First-principles data

## rock-salt hafnium mononitride, (100) surface
DFT-r2SCAN results
hydrogen adsorption energy calculated with the r²SCAN functional: -0.70 eV
chlorine adsorption energy calculated with the r²SCAN functional: -2.83 eV
r2SCAN-calculated ΔΔE_ads(H − Cl): 2.13 eV

## α-Hg2MoO4 (C2/c)
r²SCAN, of the electrons alone, at long wavelengths results
birefringence Δn: 0.608
index of refraction (n): 2.484